First-principles data

## adlayer of Me-amd on Al/Cu-terminated η2-CuAl(001) (axes b < c < a), 1.48 nm² cell, Me-amd: N,N'-dimethylacetamidinate
rev-vdW-DF2 results
work function (0.7 per nm²): 3.32 eV
mean Bader charge per adsorbate (0.7 per nm²): -0.94 e
work function (1.4 per nm²): 2.82 eV
mean Bader charge per adsorbate (1.4 per nm²): -0.96 e
work function (2.0 per nm²): 2.44 eV
mean Bader charge per adsorbate (2.0 per nm²): -0.98 e

## Pd₂Al₃ (P3̄m1, no. 164), isolated 1.03 nm thick (0001) slab, 10 atomic layers, both faces Al-terminated and cut 1.02 Å above the next Pd layer
RPBE on rescaled r²SCAN geometries results
remark: this method missed its lab check on elements' work functions
work function: 4.05 eV

## Nb₃Al (triniobium aluminide) (Pm3̄n, no. 223), freestanding [110]-oriented nanowire, 0.46 nm in diameter,, 7 atoms per repeat, as Al2Nb5
DFT (r2SCAN) results
remark: this method missed its lab check on elements' work functions; magnetic here, unlike the bulk, perhaps spuriously; counted from a Fermi level inside its gap
work function: 3.81 eV

## NbP (niobium phosphide) (I4₁md, no. 109), isolated 0.66 nm thick (112) slab, 6 atomic layers, unlike faces with the top one Nb-terminated, with 3.4 H atoms/nm² adsorbed in an ordered layer on the top face
RPBE on rescaled r²SCAN geometries results
remark: this method missed its lab check on elements' work functions
work function (mean of the top and bottom faces): 4.10 eV

## Al₃Sc (scandium trialuminide) (Pm3̄m, no. 221), isolated 1.3 nm thick (110) slab, 9 atomic layers, both faces Al-terminated, with 4.2 F atoms/nm² adsorbed in an ordered layer on the top face
DFT (r2SCAN) results
remark: this method missed its lab check on elements' work functions
work function (mean of the top and bottom faces): 4.05 eV

## Re (rhenium) (P6₃/mmc, no. 194), freestanding [21̄1̄0]-oriented nanowire, 0.45 nm in diameter,, 3 atoms per repeat
PBEsol on rescaled r²SCAN geometries results
remark: this method missed its lab check on elements' work functions
work function: 4.60 eV

## Ta₂Si (ditantalum silicide) (I4/mcm, no. 140), isolated 1.17 nm thick (101) slab, 18 atomic layers, both faces Ta-terminated and cut 0.34 Å above the next Si layer
RPBE on rescaled r²SCAN geometries results
remark: this method missed its lab check on elements' work functions
work function: 3.87 eV

## layer of F adatoms on the (100) surface of Ir, 1.19 nm² cell
rev-vdW-DF2 results
work function (0.8 per nm²): 5.92 eV
mean Bader charge per adsorbate (0.8 per nm²): -0.59 e
work function (2.5 per nm²): 6.09 eV
mean Bader charge per adsorbate (2.5 per nm²): -0.57 e
work function (5.0 per nm²): 6.31 eV
mean Bader charge per adsorbate (5.0 per nm²): -0.56 e

## layer of C adatoms on the (100) surface of Rh, 1.16 nm² cell
rev-vdW-DF2 results
work function (12.0 per nm²): 5.64 eV
mean Bader charge per adsorbate (12.0 per nm²): -0.52 e

## atomic O adlayer on Al/Ru-terminated RuAl(110), 1.01 nm² cell
rev-vdW-DF2 results
remark: the surface itself rearranges; at best metastable in rev-vdW-DF2; may be far too high, as forms that rebuild the surface were set aside
work function (15.8 per nm²): 5.74 eV
mean Bader charge per adsorbate (15.8 per nm²): -1.38 e

## TiN (titanium nitride) (Fm3̄m, no. 225), isolated 1.06 nm thick (100) slab, 5 atomic layers, with 5.6 Cl atoms/nm² adsorbed in an ordered layer on the top face
PBEsol on rescaled r²SCAN geometries results
remark: this method missed its lab check on elements' work functions
work function (mean of the top and bottom faces): 4.28 eV

## a rearranged form of bare C54-TiSi2(001), after adsorbing 7.7 F per nm², 1.57 nm² cell
rev-vdW-DF2//r²SCAN+rVV10 results
remark: a rebuilt layer, which a real surface needn't reach
work function: 5.04 eV
change in work function from the unmodified surface: 0.46 eV

## Ni (nickel) (Fm3̄m, no. 225), isolated 0.52 nm thick (100) slab, 3 atomic layers
DFT-PBEsol results
remark: this method missed its lab check on elements' work functions
work function: 5.01 eV

## TaC (tantalum carbide) (Fm3̄m, no. 225), freestanding [110]-oriented nanowire, 0.42 nm in diameter,, 4 atoms per repeat, as Ta2C2
PBEsol on rescaled r²SCAN geometries results
remark: this method missed its lab check on elements' work functions; counted from a Fermi level inside its gap
work function: 4.21 eV

## atomic-C-covered Al-terminated D023-ZrAl₃(110) surface, 1.47 nm² cell
rev-vdW-DF2 results
remark: the surface itself rearranges; at best metastable in rev-vdW-DF2; lies above a mixture of thinner and denser layers in rev-vdW-DF2; may be far too high, as forms that rebuild the surface were set aside
work function (8.2 per nm²): 4.03 eV
mean Bader charge per adsorbate (8.2 per nm²): -2.75 e

## NbSi₂ (niobium disilicide) (P6₂22, no. 180), freestanding [21̄1̄0]-oriented nanowire, 0.59 nm in diameter,, 9 atoms per repeat, as Nb3Si6
DFT (r2SCAN) results
remark: this method missed its lab check on elements' work functions; partly reconstructed from the ideal cut; magnetic here, unlike the bulk, perhaps spuriously
work function: 4.14 eV

## IrSi (iridium monosilicide) (Pnma, no. 62), freestanding [001]-oriented nanowire, 1.07 nm in diameter,, 40 atoms per repeat, as Ir20Si20
RPBE on rescaled r²SCAN geometries results
remark: this method missed its lab check on elements' work functions
work function: 4.68 eV

## MoP (molybdenum phosphide) (P6̄m2, no. 187), isolated 0.65 nm thick (112̄0) slab, 4 atomic layers, with 5.6 O atoms/nm² adsorbed in an ordered layer on the top face
DFT (r2SCAN) results
remark: this method missed its lab check on elements' work functions; magnetic here, unlike the bulk, perhaps spuriously
work function (mean of the top and bottom faces): 5.39 eV

## Ti (titanium) (P6₃/mmc, no. 194), freestanding [101̄0]-oriented nanowire, 0.42 nm in diameter,, 4 atoms per repeat
DFT (r2SCAN) results
remark: this method missed its lab check on elements' work functions; magnetic here, unlike the bulk, perhaps spuriously
work function: 3.22 eV

## Cl/CoSi₂(111) (Si-Co-Si trilayer termination) at 12.8 Cl nm⁻², from the clean surface, 1.10 nm² cell
r²SCAN+rVV10 results
remark: a rebuilt layer, which a real surface needn't reach
work function: 5.34 eV
change in work function from the unmodified surface: 0.01 eV

## CoSi (cobalt monosilicide) (P2₁3, no. 198), isolated 1.1 nm thick (100) slab, 20 atomic layers, both faces Co/Si-terminated and cut 0.87 Å above the next Co/Si layer, with 5.2 Cl atoms/nm² adsorbed in an ordered layer on the top face
RPBE on rescaled r²SCAN geometries results
remark: this method missed its lab check on elements' work functions
work function (mean of the top and bottom faces): 4.88 eV

## SiF-covered Si/Ti-terminated Ti₅Si₃(0001), 1.44 nm² cell
rev-vdW-DF2 results
remark: the program warned about an electronic state
work function (0.7 per nm²): 4.89 eV
mean Bader charge per adsorbate (0.7 per nm²): -0.70 e
work function (4.2 per nm²): 5.72 eV
work function (5.6 per nm²): 5.93 eV
work function (6.3 per nm²): 5.84 eV
work function (8.3 per nm²): 6.18 eV

## W2N (I41/amd), free-standing 0.38 nm thick (101) film, 6 atomic layers, both faces W-terminated and cut 0.94 Å above the next N/W layer
PBEsol on rescaled r²SCAN geometries results
remark: this method missed its lab check on elements' work functions
work function: 4.30 eV

## Au (Fm-3m), free-standing 1.19 nm thick (111) film, 5 atomic layers, with 6.8 Cl atoms/nm² adsorbed in an ordered layer on the top face
DFT (r2SCAN) results
remark: this method missed its lab check on elements' work functions
work function (mean of the top and bottom faces): 5.73 eV